Simulation summary

Compound & Symmetry & Method & Volume-normalised absorption cross-section of a small spherical particle in water over 400–700 nm [μm²/μm³] & Volume-normalised absorption cross-section of a small spherical particle in water over 700–1350 nm [μm²/μm³] \\
\hline
tetragonal AlMgSr$_2$ & P4/mmm, no. 123 & r2SCAN meta-GGA & 33 & 7.5 \\
tetragonal LaMg$_2$PtSn & I4mm, no. 107 & r2SCAN meta-GGA & 21 & 4.7 \\
cubic HfIrNb$_2$ & F$\bar{4}$3m, no. 216 & r2SCAN meta-GGA & 11 & 3.1 \\
hexagonal BiGa$_5$Sr$_5$ & P$\bar{6}$m2, no. 187 & r2SCAN meta-GGA & 15 & 3.2 \\
cubic MgTe$_8$Y$_6$ & Fm$\bar{3}$m, no. 225 & r²SCAN+rVV10 & 5.5 & 24 \\
hexagonal CuIn$_2$Sc$_6$ & P$\bar{6}$2m, no. 189 & r2SCAN meta-GGA & 22 & 5.9 \\
tetragonal Pd$_5$SbSn & P4/mmm, no. 123 & r2SCAN meta-GGA & 20 & 4.2 \\
monoclinic Ag$_5$Au$_6$Zn & C2/m, no. 12 & r2SCAN meta-GGA & 39 & 0.73 \\
rhombohedral Ba$_2$Pt$_6$SiZn & R$\bar{3}$m, no. 166 & r2SCAN meta-GGA & 14 & 5.3 \\
orthorhombic S$_4$Sc$_6$Si & Cmcm, no. 63 & r2SCAN meta-GGA & 31 & 7.7 \\
tetragonal Ca$_2$Ge$_4$NiPd$_3$ & P$\bar{4}$m2, no. 115 & r2SCAN meta-GGA & 33 & 4.0 \\
tetragonal ScY$_2$Zn$_3$ & P4/mmm, no. 123 & r2SCAN meta-GGA & 16 & 6.7 \\
Hf2AlBi3 & P-4m2 & r2SCAN meta-GGA & 8.9 & 5.3 \\
rhombohedral Ba$_2$InMg$_3$ & R$\bar{3}$m, no. 166 & r2SCAN meta-GGA & 26 & 6.2 \\
tetragonal Ca$_2$CuPt$_4$Si$_3$ & P$\bar{4}$m2, no. 115 & r2SCAN meta-GGA & 25 & 5.9 \\
tetragonal ordered TaW$_{0.2}$Mo$_{0.8}$ & P4/mmm, no. 123 & r2SCAN meta-GGA & 14 & 4.2 \\
rhombohedral MgMo$_6$S$_8$ & R$\bar{3}$, no. 148 & r2SCAN meta-GGA & 9.0 & 1.8 \\
tetragonal F$_2$O$_2$PdRaSr & I4mm, no. 107 & r2SCAN meta-GGA & 6.5 & 5.2 \\
AlB2-type CaGa2 & P6/mmm & r2SCAN meta-GGA & 16 & 9.3 \\
tetragonal CaLaMg & P4/nmm, no. 129 & r2SCAN meta-GGA & 28 & 5.1 \\
cubic GaNb$_6$Rh & Pm$\bar{3}$, no. 200 & r2SCAN meta-GGA & 11 & 2.5 \\
Ca2Pd2Ag3 & C2/m & r2SCAN meta-GGA & 29 & 6.7 \\
monoclinic Au$_7$Ca$_2$Sn$_2$ & C2/m, no. 12 & r2SCAN meta-GGA & 21 & 4.6 \\
cubic Nb$_6$PtSb & Pm$\bar{3}$, no. 200 & r2SCAN meta-GGA & 11 & 2.7 \\